Simulation summary

Within r2SCAN meta-GGA, Mg2LaZn4 (space group I4/mmm) is found to have a formation energy per atom of -0.25 eV atom⁻¹.
A (001) slab of tungsten molybdenum silicide WMo2Si6 (space group Fmmm) (13.6 Å film) was studied in r²SCAN+SOC, where its surface energy σ equals 2.29 J m-2.
Within r²SCAN+SOC, Sc6Ag5Bi intermetallic (space group C2/m) is found to have a mean density of states in a window of roughly ±0.4 eV centred on EF of 0.883 states/eV per atom.
Within PET-OMat-S (machine-learned potential), a (11-20) slab of ordered In0.5Al0.5Se (space group R3m) (3.7 Å film) is found to have a surface energy σ of 0.03 J m-2.